DFT results

a •N≡Al2Ga dangling bond with an added F, near the interface of SiO2 on polar-face Al0.25Ga0.75N (depth 1.0 Å in the Al0.25Ga0.75N, N-polar (000-1) face against SiO2, interface 2) was studied in HSE06 (remark: one site in one model; a lower structure may be missing; the passivant doesn't stay bonded at the defect; the defect moves or rebonds away from this site; this method missed its lab check), where its (0/-1) charge transition level above the VBM of Al0.25Ga0.75N equals 1.90 eV and its (-1/-2) charge transition level above the VBM of Al0.25Ga0.75N equals 2.28 eV. an N vacancy near the interface of Si3N4 on the polar faces of Al0.25Ga0.75N (within Al0.25Ga0.75N at 1.4 Å from interface 1, formed by Si3N4 and the metal-polar (0001) surface of Al0.25Ga0.75N) was studied in TASK (remark: one site in one model; the same calculation in HSE06 missed its lab check), where its (+3/+1) charge transition level above the VBM of Al0.25Ga0.75N equals 0.11 eV, its (+1/0) charge transition level above the VBM of Al0.25Ga0.75N equals 2.85 eV and its (0/-1) charge transition level above the VBM of Al0.25Ga0.75N equals 3.09 eV.